When O vacancy with added N near the amorphous SiO2/amorphous InGaZnO4 interface (model 2) (1.2 angstroms inside the InGaZnO4 (amorphous) from interface 1) is calculated with HSE06 (remark: one site in one model; the defect moves or rebonds away from this site; includes a wider rearrangement of the stack; an unsure charge correction; its depth differs with its charge; this method missed its lab check), the thermodynamic charge-state transition energy (+5/+4) measured from the valence band top of amorphous InGaZnO4 is 1.48 eV.
When C_O + H near the interface of amorphous HfO2 on amorphous InGaZnO4 (6.7 angstroms inside the InGaZnO4 (amorphous) from interface 1) is calculated with HSE06 (remark: one site in one model; a metastable level; the passivant doesn't stay bonded at the defect; includes a wider rearrangement of the stack; an unsure charge correction; its depth differs with its charge; this method missed its lab check), the thermodynamic charge-state transition energy (+4/+3) measured from the valence band top of amorphous InGaZnO4 is 1.23 eV.